Simulation summary

[PBEsol] YFeCo in Imma: enthalpy of formation = -0.15 eV atom⁻¹
[PBEsol] InGa3PNBi2 in Pmm2: enthalpy of formation = -0.03 eV atom⁻¹
[r2SCAN+D3(BJ)] C36H30S6 in P-1: enthalpy of formation = -0.01 eV atom⁻¹
[r2SCAN] BaCoBi2 in Cmcm (remark: doubtful: it includes the strain energy of another functional's geometry): enthalpy of formation = -0.35 eV atom⁻¹
[r2SCAN] Ca8Hg6AlCd in Cmmm: enthalpy of formation = -0.52 eV atom⁻¹
[rev-vdW-DF2] NiSeBr in C2/m: enthalpy of formation = -0.39 eV atom⁻¹
[SevenNet-0 (machine-learned potential)] La2In2Ge2O in I4/mmm: enthalpy of formation = -0.93 eV atom⁻¹
[LDA] Sc2In2Al3N7 in Cm (remark: doubtful: it includes the strain energy of another functional's geometry): enthalpy of formation = -1.42 eV atom⁻¹
[r2SCAN] ordered Hf0.25Ti0.75O2 in C2/m: enthalpy of formation = -3.48 eV atom⁻¹
[PET-OMAD-S (machine-learned potential)] Ba2Ag2HfSe4S in Cm: enthalpy of formation = -1.27 eV atom⁻¹
[SevenNet-l3i5 (machine-learned potential)] ZnSiO3 in Cmcm: enthalpy of formation = -1.92 eV atom⁻¹; vs measured: ZnSiO3 (phase not stated): formation enthalpy = -1260 kJ/mol, or -2.612 eV/atom (298 K)
[LDA] TiPdSi in Pnma (remark: doubtful: it includes the strain energy of another functional's geometry): enthalpy of formation = -0.93 eV atom⁻¹
[mBEEF] CoAsO4 in C2/m (remark: doubtful: it includes the strain energy of another functional's geometry): enthalpy of formation = -1.39 eV atom⁻¹
[PBEsol] AgCu2ZrSe4 in I-42m: enthalpy of formation = -0.42 eV atom⁻¹
[PET-OMat-S (machine-learned potential)] Nb2Co3 in I4/mmm: enthalpy of formation = -0.06 eV atom⁻¹
[PBEsol] Ti4C2SnPb in P2/m: enthalpy of formation = -0.71 eV atom⁻¹